Formula; Theory; Remark; Forward activation barrier from the adsorbed reactant [eV]
detachment of OH from surface-bound Mo(OH), with both OH and Mo staying adsorbed, on Mo(111); r²SCAN+rVV10//rev-vdW-DF2; the same calculation in rev-vdW-DF2 missed its lab check; 0.79
Ru(PF3)4* → Ru(PF3)3* + PF3* on Ru(0001); r²SCAN+rVV10//rev-vdW-DF2; "the same calculation in rev-vdW-DF2 missed its lab check; the saddle has no imaginary mode on a rigid slab"; 0.01